According to SevenNet-0 (machine-learned potential), the (110) surface of Ti-Pd compound Ti5Pd3 (P4/mmm) (t_film = 4.1 Å) has a surface energy of 1.49 J/m2.